Simulation summary

When the reaction GeH3CH3(g) → GeH2CH3* + H* (dissociative adsorption) at two bonded surface atoms (bare Si and bare Si) on H/Si(110) surface, H-covered everywhere but the reaction site (surface cell area 1.25 nm²) is calculated with transition-state theory on r2SCAN+rVV10 (remark: this method missed its lab check on barriers), the log10 r (r in s⁻¹ per free site), from the gas phase at 1 Torr and 400 °C is 2.1, the log10 r (r in s⁻¹ per free site), from the gas phase at 1 Torr and 600 °C is 2.0, the log10 r (r in s⁻¹ per free site), from the gas phase at 1 Torr and 800 °C is 2.0, the log10 r (r in s⁻¹ per free site), from the gas phase at 1 Torr and 1000 °C is 2.1, the log10(k/s⁻¹) from the adsorbed state at 400 °C is 9.4 and the log10(k/s⁻¹) from the adsorbed state at 600 °C is 10.1.